Q: What does r2SCAN give for the P$_{\mathrm{i}}$ defect in titanium (Ti) (space group #194) (most stable site, P next to 6 Ti)?
A: The d$_{min}$(P-Ti) is 2.32 Å and the distance from P to the nearest ideal Ti lattice site is 2.05 Å.